Computed values

Ba3CeSe7 in Imm2 by r²SCAN+rVV10 → a-axis lattice thermal conductivity at 300 K (r2SCAN, phonon BTE) 1.65 W m⁻¹ K⁻¹, κL along b at 300 K (r2SCAN, phonon BTE) 1.30 W m⁻¹ K⁻¹, c-axis κ_lat at 300 K from first-principles Boltzmann transport (r²SCAN) 1.13 W m⁻¹ K⁻¹, phonon mean free path at 50% cumulative lattice thermal conductivity at 300 K (BTE, r2SCAN) 20.8 nm, isotopically pure average lattice thermal conductivity at 300 K (r2SCAN, BTE) 1.37 W m⁻¹ K⁻¹, four-phonon contribution to the total scattering rate of heat-carrying phonons at 300 K (BTE, r2SCAN) 7.7 %
Cd4Te3Se in Pmm2 by r²SCAN+rVV10 → a-axis lattice thermal conductivity at 300 K (r2SCAN, phonon BTE) 3.91 W m⁻¹ K⁻¹, κL along b at 300 K (r2SCAN, phonon BTE) 3.47 W m⁻¹ K⁻¹, c-axis κ_lat at 300 K from first-principles Boltzmann transport (r²SCAN) 3.60 W m⁻¹ K⁻¹, phonon mean free path at 50% cumulative lattice thermal conductivity at 300 K (BTE, r2SCAN) 126.5 nm, isotopically pure average lattice thermal conductivity at 300 K (r2SCAN, BTE) 3.69 W m⁻¹ K⁻¹, four-phonon contribution to the total scattering rate of heat-carrying phonons at 300 K (BTE, r2SCAN) 30.3 %
In2SbP in R3m by r²SCAN (remark: without scattering by electrons; metallic, and in good metals electrons carry most of the heat; the lattice part leaves out scattering by electrons, so may be too high) → a-axis lattice thermal conductivity at 300 K (r2SCAN, phonon BTE) 13.95 W m⁻¹ K⁻¹, κL along b at 300 K (r2SCAN, phonon BTE) 13.95 W m⁻¹ K⁻¹, c-axis κ_lat at 300 K from first-principles Boltzmann transport (r²SCAN) 11.26 W m⁻¹ K⁻¹, isotopically pure average lattice thermal conductivity at 300 K (r2SCAN, BTE) 13.12 W m⁻¹ K⁻¹, max. principal κL (300 K, BTE, r2SCAN) 13.95 W m⁻¹ K⁻¹
Ba8BrP5 in I-4 by r²SCAN+rVV10 → a-axis lattice thermal conductivity at 300 K (r2SCAN, phonon BTE) 1.20 W m⁻¹ K⁻¹, κL along b at 300 K (r2SCAN, phonon BTE) 1.20 W m⁻¹ K⁻¹, c-axis κ_lat at 300 K from first-principles Boltzmann transport (r²SCAN) 1.23 W m⁻¹ K⁻¹, phonon mean free path at 50% cumulative lattice thermal conductivity at 300 K (BTE, r2SCAN) 24.4 nm, isotopically pure average lattice thermal conductivity at 300 K (r2SCAN, BTE) 1.21 W m⁻¹ K⁻¹, four-phonon contribution to the total scattering rate of heat-carrying phonons at 300 K (BTE, r2SCAN) 8.9 %
F6Mg2Mn in P-31m by r²SCAN (remark: without scattering by spins) → a-axis lattice thermal conductivity at 300 K (r2SCAN, phonon BTE) 8.63 W m⁻¹ K⁻¹, κL along b at 300 K (r2SCAN, phonon BTE) 8.63 W m⁻¹ K⁻¹, c-axis κ_lat at 300 K from first-principles Boltzmann transport (r²SCAN) 6.77 W m⁻¹ K⁻¹, isotopically pure average lattice thermal conductivity at 300 K (r2SCAN, BTE) 8.04 W m⁻¹ K⁻¹, max. principal κL (300 K, BTE, r2SCAN) 8.63 W m⁻¹ K⁻¹
As4Sr3 in Fdd2 by r²SCAN+rVV10 → a-axis lattice thermal conductivity at 300 K (r2SCAN, phonon BTE) 1.96 W m⁻¹ K⁻¹, κL along b at 300 K (r2SCAN, phonon BTE) 1.69 W m⁻¹ K⁻¹, c-axis κ_lat at 300 K from first-principles Boltzmann transport (r²SCAN) 1.87 W m⁻¹ K⁻¹, phonon mean free path at 50% cumulative lattice thermal conductivity at 300 K (BTE, r2SCAN) 31.2 nm, isotopically pure average lattice thermal conductivity at 300 K (r2SCAN, BTE) 1.84 W m⁻¹ K⁻¹, four-phonon contribution to the total scattering rate of heat-carrying phonons at 300 K (BTE, r2SCAN) 4.5 %
Cu2Se3Zr in C2/m by r²SCAN+rVV10 → a-axis lattice thermal conductivity at 300 K (r2SCAN, phonon BTE) 1.59 W m⁻¹ K⁻¹, κL along b at 300 K (r2SCAN, phonon BTE) 2.23 W m⁻¹ K⁻¹, c-axis κ_lat at 300 K from first-principles Boltzmann transport (r²SCAN) 1.28 W m⁻¹ K⁻¹, phonon mean free path at 50% cumulative lattice thermal conductivity at 300 K (BTE, r2SCAN) 43.9 nm, isotopically pure average lattice thermal conductivity at 300 K (r2SCAN, BTE) 1.73 W m⁻¹ K⁻¹, four-phonon contribution to the total scattering rate of heat-carrying phonons at 300 K (BTE, r2SCAN) 12.7 %
stillwellite-type BNdO5Si in P3_1 by r²SCAN → a-axis lattice thermal conductivity at 300 K (r2SCAN, phonon BTE) 3.78 W m⁻¹ K⁻¹, κL along b at 300 K (r2SCAN, phonon BTE) 3.78 W m⁻¹ K⁻¹, c-axis κ_lat at 300 K from first-principles Boltzmann transport (r²SCAN) 6.12 W m⁻¹ K⁻¹, phonon mean free path at 50% cumulative lattice thermal conductivity at 300 K (BTE, r2SCAN) 51.7 nm, isotopically pure average lattice thermal conductivity at 300 K (r2SCAN, BTE) 4.61 W m⁻¹ K⁻¹, four-phonon contribution to the total scattering rate of heat-carrying phonons at 300 K (BTE, r2SCAN) 5.1 %